formula & symmetry & case & theory & remark & result \\
\hline
Ag3Bi3ZrS8 & R-3m & - & hybrid DFT (HSE06) & - & length of lattice vector a 7.955 Å; c-axis length 19.14 Å; mass per unit volume 6.165 g/cm³; average nearest-neighbor distance ⟨d$_{NN}$⟩ 2.696 Å; average distance from Ag to its 6 nearest neighbors 2.793 Å \\
ScPdP & P31m & Au substituting for Pd, 1 in 9 & DFT-LDA & doubtful: it includes the strain energy of another functional's geometry & energy of substitution 1.09 eV \\
Mg$_2$Sn$_2$PAs$_3$ & C2 & substitutional S on the P site, 1 in 4 & DFT-LDA & doubtful: it includes the strain energy of another functional's geometry & energy of substitution -0.42 eV \\
La$_5$Pd$_2$Al & Fmmm & substitutional Ge on the Al site, 1 in 4 & MACE-MPA-0 (machine-learned potential) & - & energy of substitution -1.09 eV \\